First-principles data

Formula & Space group & Case & Theory & Remark & Result \\
\hline
AlVNb2O8 & Cm & spins ferromagnetic & HSE06 & - & calculated band gap 2.65 eV \\
NiSiP2 & P-4m2 & - & PBEsol & - & lowest optical phonon at the zone centre (negative if imaginary) 136.1 cm⁻¹ \\
K3SiH7 & P4/mbm & - & r2SCAN & - & density 1.663 g/cm³; mean distance to the nearest neighbour 2.013 Å; lattice constant a 7.448 Å; lattice constant c 5.489 Å; mean distance from the H site to its first shell of neighbours 2.172 Å \\
RbCuSe & P63/mmc & - & LDA & - & energy of formation -0.68 eV/atom \\
Sc4IrCoNi2 & R-3m, rhombohedral & - & PBEsol+DMFT & - & largest lasting moment of a d shell in the paramagnet 0.215 μB; largest instantaneous moment of a d shell 1.422 μB; mass enhancement of the quasiparticles 1.217 \\
sulfur(VI) oxide & P2_1/c, monoclinic & +3% biaxial strain in the (001) plane, other dimensions held & r2SCAN+D3(BJ) & - & mean distance to the nearest neighbour 1.459 Å; shortest distance from O to its first shell of neighbours 1.402 Å; longest distance from O to its first shell of neighbours 1.633 Å \\
Ta2MoMn & Fm-3m & - & r2SCAN & - & volume 15.5 Å³/atom \\
silver disilicate & P2/c, monoclinic & - & GW (G0W0@r2SCAN) & - & calculated band gap 1.43 eV \\
ZrTeSe & P1 & P1 order with 54% unlike pairs & vdW-DF3-opt1 & doubtful: it includes the strain energy of another functional's geometry & energy of formation -1.04 eV/atom \\
D019 Co3Mo & P6_3/mmc, hexagonal & - & AM05 & - & density of states within about 0.2 eV of the Fermi level 0.892 states/eV per atom; spin polarisation near the Fermi level 3.08 %; largest spin moment on one atom 0.254 μB \\
ordered CdGeP0.5As1.5 & C2, monoclinic & on the lattice of Hg2Ge2PAs3 & HSE06 & - & calculated band gap 0.74 eV \\
Cs2BaCd2S4 & C2/m, monoclinic & - & HSE06 & - & energy of formation -1.28 eV/atom \\
Ge6SSe3Te2 & P3m1, trigonal & - & GLLB-SC & - & calculated smallest direct gap 0.937 eV \\
Ag2F3 & P4/mmm & - & r2SCAN & - & density of states within about 0.2 eV of the Fermi level 0.405 states/eV per atom; energy relative to the R-3c structure 73.30 meV/atom \\
Hf2PtNiSi4 & Pm, monoclinic & -0.75% biaxial strain in the (001) plane & AM05 & - & volume 14.4 Å³/atom \\
In7P2As3Sb2 & R3m, rhombohedral & - & PET-MAD-S 1.6+D3(BJ) (machine-learned potential) & - & volume 28.9 Å³/atom \\
Mo3Au2 & I4/mmm & on the lattice of Nb3Au2 & r2SCAN+SOC & - & density of states within about 0.2 eV of the Fermi level 0.627 states/eV per atom \\
C10H8As3O6V & C2, monoclinic & - & HISS & - & mean electron mass 0.91 m_e \\
Y3PdIn5 & P-62m & -1.5% uniaxial strain along [1-100] & r2SCAN & - & lattice constant a 7.376 Å; lattice constant c 4.514 Å; density 7.326 g/cm³; mean distance to the nearest neighbour 2.910 Å; shortest distance from Y to its first shell of neighbours 2.985 Å; longest distance from Y to its first shell of neighbours 3.509 Å \\
C4H6N4O3S2 & P-1, triclinic & -0.5% biaxial strain in the (100) plane & rVV10 & doubtful & hole mass (harmonic mean over directions) 5.454 m_e \\
Ho2CN2O2 & P-3m1, trigonal & - & HSE06 & - & largest spin moment on one atom 3.947 μB \\
Al3BNP3 & Cm, monoclinic & - & r2SCAN & - & energy of formation -0.53 eV/atom \\
CaPt2ZnGa & P4/nmm, tetragonal & - & PET-OMat-S (machine-learned potential) & - & volume 19.0 Å³/atom \\
Mn2CoPd3 & Cmmm, orthorhombic & on the lattice of Mn2CoNi3 & optB88-vdW & - & density of states within about 0.2 eV of the Fermi level 1.330 states/eV per atom; spin polarisation near the Fermi level 27.50 %; largest spin moment on one atom 2.509 μB \\
Ba2SnTe3 & C2/c, monoclinic & -0.75% biaxial strain in the (001) plane & AM05 & - & calculated smallest direct gap 1.880 eV \\
Y2Pt4CdGa & P-3m1, trigonal & - & PET-OMat-S (machine-learned potential) & without LO-TO splitting & top optical phonon 182 cm-1 \\
AlAsSSe3 & P1, triclinic & +1.6% uniaxial strain along [010], other dimensions held & HSE06 & - & calculated band gap 2.01 eV \\
Sn2C13Si & P3m1 & - & r2SCAN & - & density 4.785 g/cm³; mean distance to the nearest neighbour 1.645 Å; lattice constant a 2.712 Å; lattice constant c 22.97 Å; mean distance from the C site to its 4 nearest neighbours 1.747 Å \\
Lu2NO & P4/mmm, tetragonal & - & SevenNet-l3i5 (machine-learned potential) & - & volume 12.9 Å³/atom \\
YBO2Se & Cmc21 & +1.2% uniaxial strain along [010] & r2SCAN & - & mean electron mass 1.63 m_e \\
Sc5Bi4S & I4/mmm, tetragonal & - & PBEsol & without LO-TO splitting & top optical phonon 344 cm-1 \\
HfZrCo2Au2Zn2 & P-4m2 & - & PBEsol & - & energy of formation -0.26 eV/atom \\